1. CoCuAl (F-43m): r2SCAN DOS near EF (about ±0.4 eV) 1.038 states/eV per atom
2. Ba6IrPt2 (R-3), La replacing Ba (LaBa), site fraction 1/24: r2SCAN+SOC (remark: doubtful: it includes the strain energy of another functional's geometry) substitution energy E_sub -0.56 eV